First-principles data

Formula	Symmetry	Method	DOS at the Fermi level [per eV per atom]
Cu2ZrGa	Fm-3m	r²SCAN	0.28
hafnium aluminum boride Hf2AlB6	P6/mmm	r²SCAN	0.15
YScPdPt intermetallic	F-43m	r²SCAN	0.57
yttrium manganese silicide YMnSi	P4/nmm	r²SCAN	0.38
yttrium platinum germanide YPtGe2	Cmcm	r²SCAN	0.29
La2HfCo9 intermetallic	R-3m	r²SCAN	0.93
Nb2VGa2 intermetallic	P4/mbm	r²SCAN	0.44
Ca2Au3In intermetallic	Imm2	r²SCAN	0.53
Sc2Pd2GaAl3 intermetallic	Cm	r²SCAN	0.42
N4I	Pna21	r2SCAN+rVV10	0.049
Fe4Rh5Pd2 intermetallic	C2/m	r²SCAN	0.61
YAuIn2	Cmcm	r²SCAN	0.40
cerium protactinium oxide Ce6Pa4O19	Cm	r²SCAN	0.55
FeB4	Pnnm	r²SCAN	0.29
Ti2Si2AsSe	P4mm	r²SCAN	0.34
calcium yttrium cobalt phosphide CaY3Co8P8	P4/mmm	r²SCAN	0.37